Simulation summary

[HISS] P on Si's site with added H near the interface of nitrided SiO2 on the polar faces of 4H-SiC, nitrided SiO2/4H-SiC interface 1 (Si face, (0001)), 5.8 Å into the 4H-SiC (remark: one site in one model; the passivant doesn't stay bonded at the defect; the same calculation in HSE06 missed its lab check): thermodynamic transition level ε(+2/0) relative to the 4H-SiC valence band maximum = 1.69 eV